W2Se3Te (C2/m, monoclinic); LDA; hole conductivity effective mass (directional harmonic mean) 1.024 m0
CrOCl (Pmmn), sheet, 1 layer; r²SCAN; hole conductivity effective mass (directional harmonic mean) 0.862 m0; highest spin moment of any atom 2.909 μ_B
Al2Cl3F3 (Fmmm, orthorhombic); r²SCAN (remark: doubtful); hole conductivity effective mass (directional harmonic mean) 0.952 m0
Ca2CrMoO8 (I-4m2); PBE (remark: doubtful); hole conductivity effective mass (directional harmonic mean) 8.292 m0; mixing energy relative to CaCrO4 and CaMoO4 in the I41/amd structure 0.101 meV/atom
GaAlPSb (R3m, rhombohedral); rSCAN; hole conductivity effective mass (directional harmonic mean) 0.170 m0
2H-lead iodide (P-3m1, trigonal), isolated sheet, 1L; PBE+D3(BJ); hole conductivity effective mass (directional harmonic mean) 1.127 m0
Rb2TeBr3Cl3 (Fmm2); PBE; hole conductivity effective mass (directional harmonic mean) 1.151 m0
ScAlO3 (scandium aluminate) (R3c, rhombohedral); PBE; hole conductivity effective mass (directional harmonic mean) 1.103 m0